Simulation summary

PrMgPt (space group P$\bar{6}$2m, hexagonal)
functional: r²SCAN
elastic constant (C11): 106 GPa
elastic constant (C12): 62.2 GPa
elastic constant (C13): 70.4 GPa
elastic constant (C33): 112 GPa
elastic constant (C44): 33.0 GPa

SrAlOsO5 (space group C2/c)
functional: HSE06
computed band gap: 2.50 eV

CaLaMnFeO$_{6}$ (space group Pc, monoclinic)
functional: r²SCAN+U shifted to the HSE06 gap
refractive index at long wavelengths: 2.41
electronic permittivity: 5.81
refractive index at 589 nm: 2.59
birefringence at long wavelengths: 0.014
birefringence at 589 nm: 0.017
Abbe number: 8.8

TiNb2Se6 (space group C2/m)
functional: r²SCAN+rVV10
interband ε2 (0.5 eV): 19
interband ε2 (0.75 eV): 17
interband ε2 (1 eV): 16
interband ε2 (1.25 eV): 15
interband ε2 (1.5 eV): 12
interband ε2 (2 eV): 6.1

La$_{4}$GeBi (space group P2$_{1}$/m, monoclinic)
functional: r²SCAN
plasma frequency: 1.47 eV
rms Fermi velocity: 1.94 ×10⁵ m/s
resistivity times mean free path: 48.1 ×10⁻¹⁶ Ω m²
lowest plasma frequency: 1.42 eV
highest plasma frequency: 1.52 eV
resistivity times mean free path along best axis: 45.2 ×10⁻¹⁶ Ω m²

SmMgGa (space group P-62m)
functional: r²SCAN
remark: metallic, and in good metals electrons carry most of the heat
bulk over shear modulus: 1.29
longitudinal sound speed: 4.67 km/s
transverse sound speed: 2.88 km/s
mean sound speed: 3.18 km/s
Debye temperature: 331 K
minimum lattice thermal conductivity: 0.71 W/(m K)

Cs$_{2}$U$_{2}$O$_{7}$ (space group C2/m, monoclinic)
functional: r²SCAN
field gradient Vzz (Cs): 2.54 ×10²¹ V/m²
field gradient's asymmetry (Cs): 0.39
quadrupole coupling size (Cs): 0.211 MHz
highest NQR line (Cs): 0.044 MHz
field gradient Vzz (U): 58.8 ×10²¹ V/m²
field gradient's asymmetry (U): 0.26

K$_{3}$Al$_{2}$H$_{9}$ (space group P6$_{3}$/mmc, hexagonal)
functional: r²SCAN shifted to the HSE06 gap
refractive index at 589 nm (across c): 1.69
refractive index at 589 nm (along c): 1.73